Calculated properties

Within HSE06+D3, orthorhombic GeH3Cl (Cmc21, #36) is found to have a lattice constant a of 7.231 Å, a lattice constant b of 5.605 Å, a lattice constant c of 8.401 Å, a density of 2.167 g/cm³, a mean distance to the nearest neighbour of 1.651 Å and a shortest distance from H to its first shell of neighbours of 1.515 Å.
Within hybrid DFT (HSE06), HgPbS2 (P-4m2) (at 1.5 GPa) is found to have a lattice constant a of 4.349 Å, a lattice constant c of 6.286 Å, a density of 6.591 g/cm³, a mean distance to the nearest neighbour of 2.626 Å, a shortest distance from S to its first shell of neighbours of 2.563 Å and a longest distance from S to its first shell of neighbours of 2.814 Å.
hexagonal BaF2 (P-62m, #189) was studied in DFT (r2SCAN), where its lattice constant a equals 6.813 Å, its lattice constant c equals 3.975 Å, its density equals 5.466 g/cm³ and its mean distance to the nearest neighbour equals 2.664 Å. In experiments on BaF2 (Fm-3m), the density is 4.89 g/cm³ (undoped).
trigonal HfSnS4 (P3m1, #156) (ε_[1-100] = +3%, uniaxial) was studied in HSE06+D3, where its lattice constant a equals 3.709 Å, its lattice constant c equals 12.09 Å, its density equals 4.995 g/cm³, its mean distance to the nearest neighbour equals 2.542 Å, its shortest distance from S to its first shell of neighbours equals 2.536 Å and its longest distance from S to its first shell of neighbours equals 2.597 Å.